First-principles data

Calculations on Bi2NiHfO6 in P21/c with r2SCAN+U+rVV10 yield a crystal density of 9.45 g/cm³ and an energy relative to competing phases of 74 meV per atom.
With r2SCAN, we obtain for TaSr2P2 in Cm a crystal density of 5.48 g/cm³, an energy relative to competing phases of 127 meV per atom, an energy of cohesion of 4.68 eV atom⁻¹ and a DOS at the Fermi level of 0.28 per eV per atom.
Calculations on CdNa2OF2 in I4/mmm with r2SCAN+rVV10 yield a crystal density of 4.76 g/cm³, an energy relative to competing phases of 40 meV per atom and an energy of cohesion of 3.76 eV atom⁻¹.
Calculations on HgPt in P6/mmm with r2SCAN yield a crystal density of 15.83 g/cm³, an energy of cohesion of 3.19 eV atom⁻¹ and a DOS at the Fermi level of 0.548 per eV per atom.